Calculated properties

[r2SCAN] ordered Ti₀.₅Hf₀.₅N in P6̄m2: density of electronic states g(E) within roughly 0.2 eV on either side of the Fermi level = 0.482 states/eV per atom, mean Fermi velocity ⟨vF⟩ = 5.117 10⁵ m/s